Calculated properties

Crystal, Symmetry, Case, Functional, Remark, Result
rhombohedral ordered Mg₀.₅Zn₀.₅O, R3̄m, -, DFT (PBE), -, shear modulus (Hill average) 76.50 GPa; Young's modulus (Hill average) 197.7 GPa; energy relative to the Cm structure 43.05 meV/atom; transverse speed of sound in a polycrystal 3.870 km/s; elastic Debye temperature 599.0 K
rhombohedral Mg₂AsBr, R3m, -, PET-MAD-S 1.6 (machine-learned potential), without LO-TO splitting, highest zone-center phonon frequency 369 cm-1
Ag3In3SnSb, Pmm2, -2.4% uniaxial strain along [010], DFT (PBEsol), -, lattice constant a 4.389 Å; lattice constant b 5.826 Å; lattice constant c 7.159 Å; density 8.243 g/cm³; mean distance to the nearest neighbour 2.875 Å; shortest distance from Ag to its first shell of neighbours 2.819 Å
CdZnSn4O10, Amm2, -, MACE-MPA-0 (machine-learned potential), without LO-TO splitting, highest zone-center phonon frequency 689 cm-1
Cr9Cu3O16, C2, -, PBE+U, -, formation energy -2.02 eV/atom
WMoTe4, P-6m2, +3.6% shear strain between [1-100] and [0001], rev-vdW-DF2, doubtful, hole mass (harmonic mean over directions) 1.441 m_e
Ba2SrHf3O9, P4/mmm, -, DFT (PBE), doubtful, lattice constant c 12.56 Å
tetragonal Fe₁₂Pt₃Pd, I4/mmm, -, r2SCAN meta-GGA, doubtful: it includes the strain energy of another functional's geometry, formation energy -0.09 eV/atom
hexagonal BiVS₄, P6̄m2, "[11̄00] axis strained by +2.4%, remaining dimensions unchanged", DFT-LDA, -, density of states within about 0.2 eV of the Fermi level 0.788 states/eV per atom; spin polarisation near the Fermi level -27.47 %; largest spin moment on one atom 0.743 μB
K4CdP2, R-3m, "+1.6% uniaxial strain along [11-20], other dimensions held", HSE06@PBE, -, calculated band gap 1.42 eV
CsO, Immm, at 1 GPa, DFT-LDA, -, lowest optical phonon at the zone centre (negative if imaginary) 81.24 cm⁻¹
Nb3Mo3CN5, P3m1, -, DFT (PBE), -, density of states within about 0.4 eV of the Fermi level 0.583 states/eV per atom; spin polarisation near the Fermi level 1.87 %; largest spin moment on one atom 0.322 μB
Y3Ni6Si2, Im-3m, -1.2% uniaxial strain along [111], SevenNet-0 (machine-learned potential), -, volume 15.3 Å³/atom
tetragonal Ba₂YCu₃O₈, P4/mmm, +1% equibiaxial strain in (001), r2SCAN meta-GGA, -, lattice constant a 3.925 Å; lattice constant c 11.35 Å; density 6.479 g/cm³; mean distance to the nearest neighbour 2.116 Å; shortest distance from Ba to its first shell of neighbours 2.751 Å; longest distance from Ba to its first shell of neighbours 2.775 Å
trigonal Si₂CGe, P3m1, pressurized to 4 GPa, DFT-LDA, -, change in volume -4.204 %
WCoAl10, R-3, -, PET-OMat-S (machine-learned potential), -, volume 15.1 Å³/atom
cubic CdNi₂O₄, Fd3̄m, -1.5% equibiaxial strain in (110), SevenNet-0 (machine-learned potential), -, "energy relative to the unstrained cell -1.210 meV/atom; mean in-plane stress, positive in tension -1.323 GPa"
trigonal ordered In₀.₂₅Al₀.₇₅N, P3m1, -, HSE06 hybrid DFT, -, calculated smallest direct gap 2.467 eV
cubic disodium oxide, Pn3̄m, -, vdW-DF-C09, -, calculated smallest direct gap 0.686 eV
Pb3Ge2Se5, R-3m, -, PET-OMat-S (machine-learned potential), -, lowest optical phonon at the zone centre (negative if imaginary) -64.56 cm⁻¹
orthorhombic CuGaAsCl, I2₁2₁2₁, pressurized to 8 GPa, MS2, doubtful, mean electron effective mass 0.50 m_e
FeCoPt, Imm2, +2% uniaxial strain along [010], LAK, -, net magnetic moment 1.78 μB/atom
orthorhombic TiSiS₂, Pmm2, -, DFT-LDA, -, density of states at the Fermi level 0.185 states/eV per atom; mean Fermi velocity 4.415 10⁵ m/s
hexagonal ScTi₆Nb, P6̄m2, -, MACE-MPA-0 (machine-learned potential), -, shear modulus (Hill average) 23.57 GPa; Young's modulus (Hill average) 66.62 GPa; elastic constant C11 164.4 GPa; elastic constant C12 143.8 GPa; elastic constant C13 84.69 GPa; elastic constant C33 197.9 GPa